r2SCAN meta-GGA predicts that the (10-10) surface of SrZn2N2 (P-3m1) has a surface energy of 0.9 J/m2.
r2SCAN meta-GGA predicts that the (11-23) surface of Sc3MgAg4 (R-3m) has a surface energy of 1.3 J/m2.
r2SCAN meta-GGA gives a (001) slab of CaPtZn (Cmcm) a surface energy of 1.0 J/m2.
r2SCAN meta-GGA gives a (0001) slab of AsCdKO4 (R-3) a surface energy of 0.2 J/m2.
r2SCAN+rVV10 predicts that a (100) slab of CdCu2Se2SiTe2 (C2) has a surface energy of 0.4 J/m2.
r2SCAN meta-GGA gives a (221) slab of LaO4Pd3 (Pm-3n) a surface energy of 1.3 J/m2.
DFT (PBEsol) gives a (110) slab of SbTi6Zn (Pm-3) a surface energy of 2.0 J/m2.
r2SCAN+rVV10 gives the (0001) surface of Ba2CuO2Br (R-3m) a surface energy of 0.6 J/m2.
r2SCAN meta-GGA predicts that a (110) slab of Ge12Ni19 (C2) (NSP calculation) has a surface energy of 1.5 J/m2.
r2SCAN+rVV10 gives the (310) surface of Sc5CN4 (I4/m) a surface energy of 1.6 J/m2.
r2SCAN meta-GGA gives a (001) slab of La17MnO36Sn6 (P1) a surface energy of 0.6 J/m2.
r2SCAN meta-GGA gives a (210) slab of orthorhombic GePt a surface energy of 1.1 J/m2.